Simulation summary

GGA-PBEsol gives the (101) surface of Th2Ga (space group I4/mcm) (9.1 Å film) a surface energy of 1.38 J m⁻².
PBE+D3(BJ) predicts that a neutral Cd monovacancy (VCd) (next to 1 S and 3 Te) in Cd3SSeTe (space group P3m1) (24 atoms per supercell, pure elements as reference) (remark: doubtful: it includes the strain energy of another functional's geometry) has a defect formation enthalpy ΔHf of 2.43 eV.
r2SCAN+rVV10 predicts that AuCu4(10-11) surface (space group R-3m) (t_film = 4.6 Å) has a density of states within about 0.2 eV of the Fermi energy of 0.285 states/eV per atom.
GGA-PBEsol predicts that a 2D sheet of BiSbTe3 has a CBM depth below vacuum of 4.37 eV.
LDA gives RhCo2Ni2 (space group Immm) a magnetic moment of 1.02 μ_B/atom.
PET-OMAD-S (machine-learned potential) predicts that GaAl2P3 (space group I-4m2) has a mean atomic volume of 20.3 A^3/atom.
GGA-PBE predicts that the (11-20) surface of Zn2SSe (space group P3m1) (3.9 Å film) has a surface energy of 0.23 J m⁻².
HSE06 predicts that a (110) slab of clausthalite (PbSe) (t_film = 8.8 Å) has an E_vac − E_VBM of 5.12 eV.
LAK predicts that TeMoO6 (space group P4mm) (remark: doubtful: it includes the strain energy of another functional's geometry) has a formation enthalpy of -1.55 eV/atom.
PW91 predicts that FeB-type HfSi(001) surface (t_film = 15.6 Å) has an E_vac − EF of 4.07 eV.
GGA-PBEsol gives Hf replacing Ta (Hf(Ta)) (site 3 of 3) in Ta3VO10 (space group Amm2) (1 out of 9) a computed width of the largest electronic gap close to EF of 1.788 eV and a computed HOMO-LUMO gap of 0.344 eV.
rVV10 gives Au substituting for Cu in Cu (space group Fm-3m) (1 in 27) a density of states within about 0.4 eV of the Fermi energy of 0.283 states/eV per atom.
GGA-PBEsol predicts that a neutral Li interstitial in Al5P2As3 (space group R3m) (40-atom cell, from the pure elements) has a defect formation enthalpy ΔHf of 0.14 eV.
r²SCAN predicts that Hf2ZrTi4N7 (space group I4mm) has a density of states within about 0.4 eV of the Fermi energy of 0.373 states/eV per atom.
rev-vdW-DF2 predicts that a 2D sheet of Hf3ZrS5Se3 (space group Pm) (1L nanosheet) has an E_vac − E_VBM of 6.15 eV.
r²SCAN predicts that η2-AlCu (space group C2/m) has a formation enthalpy of -0.24 eV/atom. When AlCu (C2/m) is measured, the formation enthalpy is -9.8 kcal/mol (298 K).